- TiO2:Sb,N (α-PbO2 structure, 1 Sb_Ti and 1 N_O per cell of 16 f.u.), energetically preferred among sampled configurations, mechanically free: GGA-PBEsol (remark: the same calculation in r2SCAN+rVV10 missed its lab check; these methods wrongly put other TiO2 phases below rutile; the α-PbO2-type cell's phonons weren't tested) ΔE_tot w.r.t. the rutile-type phase -23.3 meV per formula unit
- TiO2 (anatase, 16 f.u.) with Ti partially replaced by 2 In and 1 W, energetically preferred among sampled configurations, mechanically free: HSE06 on r2SCAN+rVV10 geometries (remark: the same calculation in r2SCAN+rVV10 missed its lab check; the rutile cell can't hold a distortion that may lower it; these methods wrongly put other TiO2 phases below rutile) ΔE_tot w.r.t. the rutile-type phase -58.9 meV per formula unit
- TiO2:In,Sb (α-PbO2 type, 1 In_Ti + 1 Sb_Ti per 16 f.u.), energetically preferred among sampled configurations, mechanically free: GGA-PBEsol (remark: the same calculation in r2SCAN+rVV10 missed its lab check; the rutile cell can't hold a distortion that may lower it; these methods wrongly put other TiO2 phases below rutile; the α-PbO2-type cell's phonons weren't tested) ΔE_tot w.r.t. the rutile-type phase -23.9 meV per formula unit
- anatase TiO2 with 1 Ce for Ti in 16 formula units, stress-free: HSE06 on r2SCAN+rVV10 geometries (remark: the same calculation in r2SCAN+rVV10 missed its lab check; the rutile cell can't hold a distortion that may lower it; these methods wrongly put other TiO2 phases below rutile) ΔE_tot w.r.t. the rutile-type phase -83.8 meV per formula unit
- anatase TiO2 with 4 Zn for Ti and 8 Ta for Ti in 12 formula units, lowest arrangement found, stress-free: GGA-PBEsol (remark: the same calculation in r2SCAN+rVV10 missed its lab check; these methods wrongly put other TiO2 phases below rutile) ΔE_tot w.r.t. the rutile-type phase 65.2 meV per formula unit